First-principles data

formula & space group & system & method & remark & result \\
\hline
tetragonal AlNi2Zr2Sb & I-42d, #122 & - & GGA-PBEsol & - & Debye temperature ΘD from the average sound velocity 427.9 K \\
rhombohedral Zn5HgS4Te2 & R3, #146 & shear strain of +3% between the [11-20] and [0001] directions & SCAN0 & - & calculated minimum direct energy gap 2.313 eV \\
tetragonal AlGaPN & P-4m2, #115 & - & PET-OMAD-S (machine-learned potential) & without LO-TO splitting & highest-frequency Γ mode without LO–TO splitting 557 cm⁻¹ \\
tetragonal CuSr2O4 & I4/mmm, #139 & - & HSE & without LO-TO splitting & highest-frequency Γ mode without LO–TO splitting 533 cm⁻¹ \\